First-principles data

At the HSE06 with spin–orbit coupling level, holes in Ba4Sn3O10 [I4/mmm] shows a Seebeck coefficient at 900 K (doping 1e+18 per cm³) of 865 μV/K, a Seebeck coefficient at 900 K (doping 1e+19 per cm³) of 667 μV/K, a Seebeck coefficient at 900 K (doping 1e+20 per cm³) of 469 μV/K and a Seebeck coefficient at 900 K (doping 1e+21 per cm³) of 272 μV/K.
At the r2SCAN level, ilmenite-type O3SnZn [R-3] (calculated at 300 K) shows a frequency below which heat is carried in 100 nm grains (50%) of 79 cm-1 and a frequency below which heat is carried in 100 nm grains (90%) of 212 cm-1.
At the r2SCAN with spin–orbit coupling level, free holes in Ba4CuO12W2Y [P4/mmm] (remark: The undoped crystal's own electrons and holes change the coefficient by 10 μV/K or more up to 10²⁰ per cm³ at 300 K, up to 10²¹ at 600 K and up to 10²¹ at 900 K, and the second set's often at heavier doping and lower temperature too. Those values, of which some even have their sign reversed, hang on the gap, and on giving electrons and holes the same relaxation time. r2SCAN usually makes a gap too narrow. HSE06 gives these bands a gap of 1.37 eV) shows a highest power factor over relaxation time (300 K) of 17 ×10¹⁰ W/(m K² s), a highest power factor over relaxation time (600 K) of 27 ×10¹⁰ W/(m K² s) and a highest power factor over relaxation time (900 K) of 18 ×10¹⁰ W/(m K² s).
At the r2SCAN+U level, Ni2O7Sc2 [Fd-3m] shows a mean linear thermal expansion (100 K) of 2.7 ppm/K, a mean linear thermal expansion (200 K) of 5.7 ppm/K, a mean linear thermal expansion (300 K) of 7.5 ppm/K, a mean linear thermal expansion (400 K) of 8.5 ppm/K, a mean linear thermal expansion (500 K) of 9.0 ppm/K and a mean linear thermal expansion (700 K) of 9.6 ppm/K.
According to r2SCAN, GeMg2O4 [Fd-3m] has a highest phonon frequency of 807 cm-1, a highest longitudinal phonon frequency at gamma of 807 cm-1, a mean phonon frequency of 426 cm-1, a Debye temperature of the mean phonon frequency of 817 K, a widest phonon gap of 103 cm-1 and a zero point energy of 79.2 meV/atom.
At the r2SCAN level, AlAs2In [R3m] (remark: signs depend on the cell's orientation) shows a second-harmonic coefficient (d33) of 83.7 pm/V, a second-harmonic coefficient (d22) of -45.5 pm/V and a second-harmonic coefficient (d31) of -22.2 pm/V.
According to r2SCAN, L10 CuNi has a zero point swelling of 0.58 % of volume, a volume at 300 K of 11.04 Å³/atom, a density at 300 K of 9.19 g/cm³, a static bulk modulus of 190 GPa, a bulk modulus at 0 K of 185 GPa and a bulk modulus at 300 K of 179 GPa.
According to r2SCAN, SrS2 [I4/mcm] has a highest phonon frequency of 485 cm-1, a mean phonon frequency of 188 cm-1, a Debye temperature of the mean phonon frequency of 360 K, a widest phonon gap of 220 cm-1, a zero point energy of 34.9 meV/atom and an isochoric specific heat at 298 K of 0.453 J/(g K).